Calculated properties

We ran HSE06 ΔSCF on r2SCAN+rVV10 geometries on a surface Y atom (bonded to 5 O, and to Cl of the adsorbate; 1.5 Å below the adsorbate-free surface's top heavy atom) beside reacted MoO2Cl2 (split into ClMoO2 (on O and Y) and Cl (on Y)) on hydroxylated bixbyite Y$_2$O$_3$(111) substrate with 3.1 × 10¹⁴ bridging OH groups/cm² (areal coverage of 0.52 per square nanometer) (remark: its lab check passed, but had no case like this; its calibration, in a metal, may not carry over; other products may be lower; less sure for a transition metal in a compound) and found that its Y 3d5/2 binding energy (referenced to the vacuum level of the adsorbate-free surface, calibrated to one measured line) is 160.52 eV.